First-principles data

1. gaseous OsOCl3, name: trichlorooxoosmium: binary-encounter-Bethe (BEB) theory on Hartree-Fock orbitals with an ωB97M-V threshold (remark: not checked against measurements; Hartree-Fock's electronic state may differ from DFT's) peak total electron-impact ionization cross section 13.9 Å², electron energy at the peak of the ionization cross section 80 eV
2. gaseous B(OH)3, name: trihydroxyborane: binary-encounter-Bethe (BEB) theory on Hartree-Fock orbitals with an ωB97M-V threshold (remark: not checked against measurements) peak total electron-impact ionization cross section 6.72 Å², electron energy at the peak of the ionization cross section 97 eV
3. gaseous Ti(OH)3, name: trihydroxotitanium: binary-encounter-Bethe (BEB) theory on Hartree-Fock orbitals with an ωB97M-V threshold (remark: not checked against measurements; Hartree-Fock's electronic state may differ from DFT's) peak total electron-impact ionization cross section 8.73 Å², electron energy at the peak of the ionization cross section 95 eV
4. gaseous SbH2(NMe2), name: (dimethylamido)dihydridoantimony: binary-encounter-Bethe (BEB) theory on Hartree-Fock orbitals with an ωB97M-V threshold (remark: not checked against measurements) peak total electron-impact ionization cross section 13.3 Å², electron energy at the peak of the ionization cross section 67 eV
5. gaseous HfCl(OH), name: chloro(hydroxo)hafnium: binary-encounter-Bethe (BEB) theory on Hartree-Fock orbitals with an ωB97M-V threshold (remark: not checked against measurements; Hartree-Fock's electronic state may differ from DFT's; the spin-orbit correction may lower a closed shell slightly too much) peak total electron-impact ionization cross section 9.76 Å², electron energy at the peak of the ionization cross section 66 eV
6. gaseous IrI, name: iridium monoiodide: binary-encounter-Bethe (BEB) theory on Hartree-Fock orbitals with an ωB97M-V threshold (remark: not checked against measurements; Hartree-Fock's electronic state may differ from DFT's) peak total electron-impact ionization cross section 11.7 Å², electron energy at the peak of the ionization cross section 60 eV
7. gaseous V(NEtMe)2, name: bis(ethylmethylamido)vanadium: binary-encounter-Bethe (BEB) theory on Hartree-Fock orbitals with an ωB97M-V threshold (remark: not checked against measurements; Hartree-Fock's electronic state may differ from DFT's) peak total electron-impact ionization cross section 24.7 Å², electron energy at the peak of the ionization cross section 76 eV
8. gaseous InCl2(StBu), name: (tert-butanethiolato)dichloroindium: binary-encounter-Bethe (BEB) theory on Hartree-Fock orbitals with an ωB97M-V threshold (remark: not checked against measurements) peak total electron-impact ionization cross section 23.0 Å², electron energy at the peak of the ionization cross section 74 eV
9. gaseous TaF4(OH), name: tetrafluoro(hydroxo)tantalum: binary-encounter-Bethe (BEB) theory on Hartree-Fock orbitals with an ωB97M-V threshold (remark: not checked against measurements; Hartree-Fock's electronic state may differ from DFT's) peak total electron-impact ionization cross section 8.43 Å², electron energy at the peak of the ionization cross section 120 eV
10. gaseous TeCl(SH), name: chloro(sulfanyl)tellurium: binary-encounter-Bethe (BEB) theory on Hartree-Fock orbitals with an ωB97M-V threshold (remark: not checked against measurements) peak total electron-impact ionization cross section 12.0 Å², electron energy at the peak of the ionization cross section 60 eV
11. gaseous AlCl2(OtBu), name: (tert-butoxo)dichloroaluminium: binary-encounter-Bethe (BEB) theory on Hartree-Fock orbitals with an ωB97M-V threshold (remark: not checked against measurements) peak total electron-impact ionization cross section 20.1 Å², electron energy at the peak of the ionization cross section 76 eV
12. gaseous IrMeCl3, name: trichloro(methyl)iridium: binary-encounter-Bethe (BEB) theory on Hartree-Fock orbitals with an ωB97M-V threshold (remark: not checked against measurements; Hartree-Fock's electronic state may differ from DFT's) peak total electron-impact ionization cross section 16.4 Å², electron energy at the peak of the ionization cross section 76 eV
13. gaseous Sn(hmds)2, name: bis(bis(trimethylsilyl)amido)tin: binary-encounter-Bethe (BEB) theory on Hartree-Fock orbitals with an ωB97M-V threshold (remark: not checked against measurements) peak total electron-impact ionization cross section 53.8 Å², electron energy at the peak of the ionization cross section 71 eV
14. gaseous Pt(PF3), name: (trifluorophosphine)platinum: binary-encounter-Bethe (BEB) theory on Hartree-Fock orbitals with an ωB97M-V threshold (remark: not checked against measurements; its ionization threshold is unsure; Hartree-Fock's electronic state may differ from DFT's) peak total electron-impact ionization cross section 11.6 Å², electron energy at the peak of the ionization cross section 91 eV
15. gaseous InCl3(CO), name: carbonyltrichloroindium: binary-encounter-Bethe (BEB) theory on Hartree-Fock orbitals with an ωB97M-V threshold (remark: not checked against measurements) peak total electron-impact ionization cross section 15.1 Å², electron energy at the peak of the ionization cross section 77 eV
16. gaseous SiMeI2, name: diiodo(methyl)silicon: binary-encounter-Bethe (BEB) theory on Hartree-Fock orbitals with an ωB97M-V threshold (remark: not checked against measurements) peak total electron-impact ionization cross section 16.5 Å², electron energy at the peak of the ionization cross section 56 eV